ordered Ge0.5Si0.5O2 (space group No. 173), -1% biaxial strain in the (0001) plane
functional: PBE
atomic volume: 16.7 Å3/atom